DFT results

zinc blende gallium arsenide, Ta incorporated on the Ga sublattice, neutral charge state, spin moment 2 μ_B, defect density 1×10²⁰ cm⁻³ / HSE06 (partly with r2SCAN force constants) + T-matrix and Boltzmann transport (remark: the same calculation in r2SCAN missed its lab check; leaves out scattering by the defect's spin or reorientation; from a small supercell, whose images affect the defect strongly) / lattice thermal conductivity at 200 K: 37.2 W/(m K) / lattice thermal conductivity at 400 K: 21.1 W/(m K) / lattice thermal conductivity at 600 K: 14.8 W/(m K)
HfO₂:Zr in the polar orthorhombic phase at 75% cation substitution, the dopants filling adjacent (010) cation planes in turn, Zr₂₄Hf₈O₆₄ supercell, cell shape and volume relaxed to zero stress / r2SCAN+rVV10 / volume per cation site: 33.69 Å³ / mean polar displacement of the anions from their fluorite sites: 0.289 Å